DFT results

formula & case & theory & remark & result \\
\hline
Si(100)-(2×1) with the dangling bond of each dimer atom saturated by H & band of the antisymmetric deformation of CH3 bonded to C (mixed with the C-O stretch of O bonded to C and Ir; 9 modes per cell) at the reacting site after the step Si-H* + Ir(acac)3 → Si-Ir(acac)2* + Hacac, lateral cell size 1.2 nm² & rev-vdW-DF2 & not checked against measurements; the product may have lower forms & I$_{IR}$ per cell (E ⊥ surface) 29 km/mol \\
β-Si3N4(0001) with 6.0 NH2 and 6.0 NH per nm² & band of the Si-N stretch of NH2 bonded to Si (3 modes per cell) at the reacting site before the step N-H* + Si(nPr)Cl3 → N-Si(nPr)Cl2* + HCl, 1.5 nm² cell & DFT (PBEsol) & not checked against measurements & I$_{IR}$ per cell (E ⊥ surface) 25 km/mol \\
pristine GaN(10-10) & band of the rock of CH3 bonded to N (mixed with the antisymmetric deformation of CH3 bonded to N; the highest in wavenumber of 3 such; 4 modes per cell) at the reacting site after the step Hf(NMe2)4 → Hf(NMe2)3* + NMe2*, lateral cell size 1.0 nm² & r²SCAN+rVV10 & not checked against measurements; the product may have lower forms & I$_{IR}$ per cell (E ⊥ surface) 25 km/mol \\
alpha-cristobalite SiO$_2$ (101) surface carrying 4.9 × 10¹⁴ single silanols/cm² & band of the Ru-O stretch of OH bonded to Ru (mixed with the Ru-O stretch of O bonded to Ru and Si; one mode per cell) at the reacting site after the step O-Ru(C5H5)* + H2O + H2O → O-Ru(OH)* + CpH + H2O (earlier: RuCp2 binds at O-H and loses Cp as CpH), lateral cell size 1.6 nm² & DFT (PBEsol) & not checked against measurements; the product may have lower forms; less sure, as it couples to atoms that were held & I$_{IR}$ per cell (E ⊥ surface) 3.4 km/mol \\
pristine W(110) slab & band of the W-C stretch of CH bonded to two C and W (mixed with the skeletal bend at CH bonded to two C and W; skeletal bend at C bonded to two C, N and two W; the higher in wavenumber of 2 such; one mode per cell) at the reacting site after the step aniline → NHPh* + H* (aniline dissociates at a bond to H), lateral cell size 1.1 nm² & r²SCAN+rVV10 & not checked against measurements; the product may have lower forms & I$_{IR}$ per cell (E ⊥ surface) 0.0 km/mol \\
pristine Mo(110) slab & band of the rock of CH3 bonded to N (the highest in wavenumber of 4 such; one mode per cell) at the reacting site before the step NMe2* + H* → HNMe2 (earlier: HNMe2 dissociates at a bond to H), lateral cell size 1.1 nm² & rev-vdW-DF2 & not checked against measurements & I$_{IR}$ per cell (E ⊥ surface) 6.0 km/mol \\
monoclinic HfO$_2$(001) after amination, bearing bridging NH$_2$ at 3.8 nm⁻² and bridging OH at 3.8 nm⁻² & band of the Hf-Cl stretch of Cl bonded to Hf (the lower in wavenumber of 2 such; one mode per cell) at the reacting site after the step N-H* + HfCl4 → N-HfCl3* + HCl, lateral cell size 1.1 nm² & DFT (PBEsol) & not checked against measurements; the product may have lower forms; less sure, as it couples to atoms that were held & I$_{IR}$ per cell (E ⊥ surface) 11 km/mol \\
pristine Ru(0001) slab & band of the wag of CH2 bonded to C and three Ru (one mode per cell) at the reacting site after the step ZnEt2 → ZnEt* + Et*, lateral cell size 1.0 nm² & DFT (PBEsol) & not checked against measurements; the product may have lower forms & I$_{IR}$ per cell (E ⊥ surface) 0.1 km/mol \\
bare Ir(111) & band of the Ir-O stretch of O bonded to C and Ir (one mode per cell) at the reacting site before the step OMe* + H* → MeOH (earlier: MeOH dissociates at a bond to H), 1.0 nm² cell & DFT (PBEsol) & not checked against measurements & I$_{IR}$ per cell (E ⊥ surface) 8.4 km/mol \\
H-terminated Ge(110) (apart from the reaction site) & band of the bend of GeH bonded to three Ge (4 modes per cell) beside the reacting site before the step BH3(g) → BH2* + H* (at two bonded surface atoms (bare Ge and bare Ge)), lateral cell size 1.4 nm² & r²SCAN+rVV10 & not checked against measurements & I$_{IR}$ per cell (E ⊥ surface) 2.4 km/mol \\
hydroxylated α-Al$_2$O$_3$(0001) surface with 15.3 bridging OH groups per nm² & band of the symmetric Ru-C stretch of CH bonded to two C and Ru (one mode per cell) at the reacting site after the step O-H* + RuCp2 → O-Ru(C5H5)* + CpH, lateral cell size 1.4 nm² & rev-vdW-DF2 & not checked against measurements; the product may have lower forms; less sure, as it couples to atoms that were held & I$_{IR}$ per cell (E ⊥ surface) 3.6 km/mol \\
pristine TiN(100) & band of the Ti-N stretch of N bonded to Hf and five Ti (mixed with the motion of the slab's own bonds; one mode per cell) at the reacting site after the step HfCl4 → HfCl3* + Cl*, lateral cell size 1.2 nm² & rev-vdW-DF2 & not checked against measurements; the product may have lower forms & I$_{IR}$ per cell (E ⊥ surface) 0.1 km/mol \\
amorphous InGaZnO$_4$ with 6.9 OH/nm² & band of the rock of CH3 bonded to Al (the higher in wavenumber of 2 such; 2 modes per cell) at the reacting site after the step O-H* + AlMe3 → O-AlMe2* + CH4, lateral cell size 1.2 nm² & DFT (PBEsol) & not checked against measurements; one small patch, and a learned potential made the glass; the product may have lower forms; rough, from few k-points & infrared band strength per cell, summed over the two in-plane axes 250 km/mol \\
Si$_{0.5}$Ge$_{0.5}$(100) surface with OH on the dimer Si and H on the dimer Ge, in a zigzag pattern along each row & band of the Si-O stretch of OH bonded to Si (mixed with the bend of OH bonded to Si; motion of the slab's own bonds; 2 modes per cell) at the reacting site after the step O-H* + SiMe3(NMe2) → O-SiMe3* + HNMe2, lateral cell size 1.2 nm² & r²SCAN+rVV10 & not checked against measurements; one random arrangement of the alloy; the product may have lower forms & I$_{IR}$ per cell (E ⊥ surface) 110 km/mol \\
bare Al(111) & band of the rock of CH2 bonded to C and Ru (mixed with the rock of CH3 bonded to C; twist of CH2 bonded to C and Ru; the lower in wavenumber of 2 such; one mode per cell) at the reacting site after the step Ru(dmbd)(CO)3 → Ru(dmbd)(CO)2* + CO* (dmbd = 2,3-dimethylbutadiene), 1.1 nm² cell & rev-vdW-DF2 & not checked against measurements; the product may have lower forms & I$_{IR}$ per cell (E ⊥ surface) 0.4 km/mol \\
clean Si0.75Ge0.25(001)-2×1 & band of the antisymmetric Ge-H stretch of GeH3 bonded to Si (one mode per cell) at the reacting site after the step GeH4(g) → GeH3* + H* (at the two atoms of one dimer (bare Si and bare Si)), 2.4 nm² cell & DFT (PBEsol) & not checked against measurements; the product may have lower forms & I$_{IR}$ per cell (E ⊥ surface) 0.1 km/mol \\